First-principles data

Task: estimate the r2SCAN result for In4GaP3Bi2 in Imm2, no. 44.
Answer: DOS within ~0.2 eV of EF 0.050 states/eV per atom

Task: estimate the r2SCAN+rVV10 result for Sn2SSeTe2 in P3m1, no. 156.
Answer: elastic stiffness coefficient c33 27.42 GPa, elastic stiffness coefficient c44 8.45 GPa and Voigt-Reuss-Hill Poisson ratio ν_VRH 0.294

Q: What does PET-OMat-S (machine-learned potential) give for Sc2S2Te in P-3m1, no. 164?
A: The lowest zone-center optical phonon frequency (negative if imaginary) is 70.15 cm^-1, the κl,avg (300 K) is 1.260 W/(m K), the κL (⊥ c, 300 K) is 1.220 W/(m K), the κL along the c axis at room temperature is 1.341 W/(m K) and the isotopically pure lattice thermal conductivity κ_pure at room temperature, averaged over x, y and z is 1.265 W/(m K).

Task: estimate the r2SCAN+rVV10 result for 1T-chromium diselenide.
Answer: a 3.517 Å, c-axis length 5.672 Å, mass density 5.738 g/cm^3 and nearest-neighbor distance averaged over all atoms 2.486 Å
When it is measured, a = 3.399, c = 5.915 Å (octahedral coordination).

Q: What does optB86b-vdW give for rock-salt hafnium nitride in Fm-3m, no. 225 (shear strain of +3.6% between the [110] and [001] directions)?
A: The calculated band gap Eg is 0.0 eV.
As measured, unstrained HfN (Fm-3m) has a band gap of 0 eV (a metal, no gap).

Task: estimate the HSE06+D3 result for Mo2WSe6 in Cm, no. 8 (P = 0.5 GPa).
Answer: average volume per atom 20 Å^3/atom

Q: What does rVV10 give for TaWMo2S8 in P3m1, no. 156 ((0001)-plane biaxial strain: +0.5%)?
A: The average volume per atom is 19 Å^3/atom.

Task: estimate the BLYP result for Rb4LiH5 in R-3m, no. 166 (remark: doubtful).
Answer: average electron effective mass 0.52 m_e

Task: estimate the rev-vdW-DF2 result for Al2S2Se in Immm, no. 71.
Answer: harmonic mean of the directional hole effective masses 0.436 m_e, arithmetic mean of the Voigt and Reuss shear moduli 47.07 GPa, aggregate Young's modulus Y (VRH) 114.2 GPa, Voigt-Reuss-Hill Poisson ratio ν_VRH 0.213 and polycrystalline P-wave velocity 6.197 km s⁻¹

Task: estimate the rVV10 result for Fe2Ta2Te5Se in Pm, no. 6.
Answer: average volume per atom 26 Å^3/atom

Q: What does rVV10 give for Sn2PtSSe5 in P3m1?
A: The calculated band gap Eg is 0.0 eV.

Q: What does PET-OMAD-S (machine-learned potential) give for V4SiC2P in P-6m2, no. 187 (remark: without LO-TO splitting)?
A: The highest Γ-point phonon frequency is 686 cm^-1.